Simulation summary

When the ligand transfer F* + AlCl(CH3)2 → Cl* + AlF(CH3)2, which hands Cl to a top Ga atom (originally bonded to 3 F and 2 O; already with 2 Cl in place of as many F) on (010) surface of fluorinated β-Ga2O3, 11.6 F atoms/nm² (1.37 nm² supercell) is calculated with r2SCAN+rVV10 (remark: other bonds change too; the ligand ends on another atom; the surface is metastable, as it has a lower form), the zero-point correction to the reaction energy (from the separated reactants to the separated products) is 0.00 eV.
When the reaction H(g) + H* → H2(g) (abstraction by a radical) at a surface Si atom on hydrogen-covered silicon (110) surface (1.25 nm² supercell) is calculated with r2SCAN+rVV10, the zero-point correction to the reaction energy (from the separated reactants to the separated products) is 0.06 eV.
We ran r2SCAN+rVV10 on the reaction MoO2Cl2 → MoO2Cl* + Cl* (dissociative adsorption) on clean (111) surface of Pt (1.07 nm² supercell) (remark: its electronic state is in doubt) and found that its zero-point correction to the reaction energy (from the separated reactants to the product) is 0.00 eV.
When the reaction Ti-O + H2O → Ti-OH + H-O of one molecule with one Ti-O bond in non-crystalline TiSi2O6 (for a representative 1.8 Å bond between the Ti under attack (bound to 5 O) and the leaving-group O (bound to 1 Si and 1 Ti, bond angle 123°)) is calculated with r2SCAN+rVV10 (remark: a learned potential made the glass; other bonds change too; the attacked bond doesn't fully break), the zero-point correction to the reaction energy (from the free gas and the empty glass) is 0.10 eV.
We ran r2SCAN+rVV10 on the reaction O-H* + O-Ti(NMe2)3* → (O)2Ti(NMe2)2* + HNMe2 (later ligand exchange; following O-H* + Ti(NMe2)4 → O-Ti(NMe2)3* + HNMe2; the grafted Ti is bonded to one O of the surface) on hydroxylated anatase TiO2(001), with 4.7 terminal OH per nm² (1.28 nm² cell) (remark: may be largely strain) and found that its zero-point correction to the reaction energy (to the separated products) is -0.01 eV.
We ran r2SCAN+rVV10 on the reaction Ga(CH3)3(g) → Ga(CH3)2* + CH3* (dissociative adsorption; Ga(CH3)2 goes to the As atom and CH3 to the Ga atom) at two top atoms that surface each other across a trough (bare Ga and bare As) on clean GaAs(110) surface (1.35 nm² supercell) and found that its zero-point correction to the reaction energy (from the separated reactants to the product) is 0.03 eV.
When the reaction Al-N + HBr → Al-Br + H-N of one molecule with one Al-N bond in non-crystalline AlN (one bond chosen as representative, 1.87 Å long, coordination 4 N at the attacked Al and 3 Al at the leaving N, angles to the bond at that N 110° and 114°) is calculated with r2SCAN+rVV10 (remark: a learned potential made the glass; other bonds change too; the molecule falls apart with no barrier; the attacked bond doesn't fully break), the zero-point correction to the reaction energy (from the free gas and the empty glass) is 0.18 eV.
When the reaction H* + Cl* → HCl(g) (recombinative desorption) at the two atoms of one dimer (Si-H and Ge-Cl) on otherwise H-saturated Si(001)(2×1) (2.36 nm² supercell) is calculated with r2SCAN+rVV10, the zero-point correction to the reaction energy (to the separated products) is -0.07 eV.
We ran r2SCAN+rVV10 on the etch step *MoO2 + *F → MoO2F(g) (the Mo is an adatom, and takes F from the terrace) on F-covered Mo(110) (0.9 F atoms per nm² on the terrace) (1.12 nm² supercell) (remark: the open-shell product is less sure) and found that its zero-point correction to the reaction energy (to the separated products) is -0.01 eV.
We ran r2SCAN+rVV10 on the reaction Zr-O + HF → Zr-F + H-O of one molecule with one Zr-O bond in non-crystalline Zr2Al2O7 (one reaction site selected for a low transition state, bond length 2.12 Å, 6 O on the attacked Zr, 2 Al and 1 Zr on the leaving O, angles to that bond at O of 108° and 130°) (remark: a learned potential made the glass; other bonds change too; the molecule falls apart with no barrier; the attacked bond doesn't fully break) and found that its zero-point correction to the reaction energy (from the free gas and the empty glass) is 0.13 eV.
When the reaction RuCp2 → Ru(C5H5)* + C5H5* (dissociative adsorption) on clean (111) surface of Ir (1.02 nm² supercell) is calculated with r2SCAN+rVV10 (remark: crowded by its periodic images), the zero-point correction to the reaction energy (from the separated reactants to the product) is -0.04 eV.
We ran r2SCAN+rVV10 on the reaction O-H* + O-MoO2Cl* → (O)2MoO2* + HCl (later ligand exchange; following O-H* + MoO2Cl2 → O-MoO2Cl* + HCl; the grafted Mo is bonded to two O of the surface) on hydroxylated monoclinic HfO2(-111), with 2.3 terminal OH and 2.3 bridging OH per nm² (1.31 nm² cell) and found that its zero-point correction to the reaction energy (to the separated products) is -0.16 eV.
We ran r2SCAN+rVV10 on the etch step (*O)3Si(CH3) + H2O(g) → (*O)2Si(CH3)(OH) + *OH (H2O breaking the Si-O back bond) on a-SiO2 with 4.1 Si-CH3 groups/nm² (scission of the 1.66 Å bond at the Si with starting bonds Si-O 1.61, 1.64, 1.66 Å and Si-C 1.84 Å, in-plane cell area 1.45 nm²) (remark: may include the release of crowding strain; one patch of a glass that a learned potential made; one site of one small amorphous model) and found that its zero-point correction to the reaction energy (from the separated reactants to the product) is 0.05 eV.
When the reaction Cl* + H* → HCl(g) (recombinative desorption) at neighbouring atoms of two dimers in one row (Si-Cl and Si-H) on otherwise clean pseudomorphic Si0.25Ge0.75(001)-2×1 on Si (−3.0% in-plane strain) (2.36 nm² supercell) is calculated with r2SCAN+rVV10 (remark: a state with two lone dangling bonds may have a lower, spin-polarized form; one random arrangement of the alloy), the zero-point correction to the reaction energy (to the separated products) is -0.08 eV.
We ran r2SCAN+rVV10 on the etch step *WF3 + *F → WF4(g) (the W is an adatom, and takes F from the terrace) on F-covered W(110) (3.5 F atoms per nm² on the terrace) (1.13 nm² supercell) (remark: a structure isn't fully relaxed) and found that its zero-point correction to the reaction energy (to the separated products) is -0.02 eV.
When the etch step (*NH)(*O)SiF2 + HF(g) + H2O(g) → (*O)SiF3···*NH2 + H2O(g) (HF adding across the Si-N back bond, with H2O as the proton's relay; once the site has reacted with 1 HF) on a-Si2N2O (1.7 NH2 nm⁻², 3.4 OH nm⁻², 3.4 NH nm⁻²) (Si–F = 1.58/1.60 Å, Si–O = 1.62 Å and Si–N = 1.68 Å at the reacting Si before the step, 1.18 nm² supercell) is calculated with r2SCAN+rVV10 (remark: its edge-sharing tetrahedra may be unusually reactive; one patch of a glass that a learned potential made; one site of one small amorphous model; other bonds change too; the surface is metastable, as it has a lower form), the zero-point correction to the reaction energy (from the separated reactants to the separated products) is 0.16 eV.
We ran r2SCAN+rVV10 on the reaction Si-N + HCl → Si-Cl + H-N of one molecule with one Si-N bond in hydrogenated amorphous silicon carbon nitride (SiCN:H) with 39 at.% H (model composition Si36N22C28H54) (for scission of one 1.77 Å bond chosen for a low saddle-point energy, between the attacked Si (bonded to 2 N, 2 C) and the leaving N (bonded to 1 H, 2 Si, at 116° and 118° to the bond)) (remark: the glass is a bond-switching model; the molecule falls apart with no barrier; the attacked bond doesn't fully break) and found that its zero-point correction to the reaction energy (from the free gas and the empty glass) is 0.20 eV.
When the etch step *CuF + *F → CuF2(g) (the Cu is an adatom, and takes F from the terrace) on Cu(111) with 1.1 F per nm² on its terrace (0.88 nm² cell) is calculated with r2SCAN+rVV10 (remark: the open-shell product is less sure), the zero-point correction to the reaction energy (to the separated products) is -0.01 eV.
We ran r2SCAN+rVV10 on the ligand transfer F* + HCl → Cl* + HF, which hands Cl to a top Zr atom (originally bonded to 5 F and 3 O) on m-ZrO2(-111) fluorinated to 18.0 F per nm² (1.33 nm² supercell) (remark: the ligand ends on another atom; the starting site has a lower form; the surface is metastable, as it has a lower form) and found that its zero-point correction to the reaction energy (from the separated reactants to the separated products) is 0.04 eV.
When the reaction SiH2Cl2 → SiH2Cl* + Cl* (dissociative adsorption) on clean (111) surface of Rh (0.99 nm² supercell) is calculated with r2SCAN+rVV10 (remark: other bonds change too; r2SCAN+rVV10's magnetism here may be an artefact), the zero-point correction to the reaction energy (from the separated reactants to the product) is -0.06 eV.
When the etch step *AlH2 + *H → AlH3(g) (the Al is an adatom, and takes H from the terrace) on H-covered Al(111) (0.9 H atoms per nm² on the terrace) (1.10 nm² supercell) is calculated with r2SCAN+rVV10, the zero-point correction to the reaction energy (to the separated products) is -0.04 eV.
When the reaction Hf-O + H2O → Hf-OH + H-O of one molecule with one Hf-O bond in non-crystalline HfAl2O5 (at one 3.89 Å bond picked for a low transition state and for a low product, with the attacked Hf bonded to 6 O, and the leaving O to 1 Al and 2 Hf at angles of 64°, 67° and 134° to the bond) is calculated with r2SCAN+rVV10 (remark: a learned potential made the glass; other bonds change too; the molecule falls apart with next to no barrier; the attacked bond doesn't fully break; counted from a lower form of the glass), the zero-point correction to the reaction energy (from the free gas and the empty glass) is 0.12 eV.
When the reaction Br* + H* → HBr(g) (recombinative desorption) at an atom of a step's edge and a top atom bonded to it (Si-Br and C-H) on H-precovered 4H-SiC(000-1) surface with bilayer steps, bare only where the reaction needs open sites (2.62 nm² supercell) is calculated with r2SCAN+rVV10, the zero-point correction to the reaction energy (to the separated products) is -0.17 eV.
When the reaction Hf-O + HCl → Hf-Cl + H-O of one molecule with one Hf-O bond in amorphous HfSiO4 (at one 2.11 Å bond picked as typical, with the attacked Hf bonded to 6 O, and the leaving O to 1 Si and 2 Hf at angles of 92° and 135° to the bond) is calculated with r2SCAN+rVV10 (remark: a learned potential made the glass; other bonds change too; the attacked bond doesn't fully break), the zero-point correction to the reaction energy (from the free gas and the empty glass) is 0.16 eV.